| Crystal | Symmetry | System | Method | Remark | Result |
|---|---|---|---|---|---|
| wurtzite aluminum nitride | P63mc, hexagonal | B-on-Al substitution paired with a missing N atom, net spin 1 μB at charge 0 and 0 μB at charge -1 | DD-r2SCAN | a lower electronic state was found; such values missed their lab check | structural relaxation energy of the q = 0 state from the atomic positions of the q = -1 state 1.81 eV; structural relaxation energy of the q = -1 state from the atomic positions of the q = 0 state 1.50 eV |
| beta-gallium oxide | - | O self-interstitial, net spin 0 μB at charge 0 and 1 μB at charge -1, in a metastable form at charge 0 | DD-r2SCAN | a lower electronic state was found; one charge is never the lowest (negative U); from an extrapolated curve; such values missed their lab check | structural relaxation energy of the q = -1 state from the atomic positions of the q = 0 state 5.09 eV |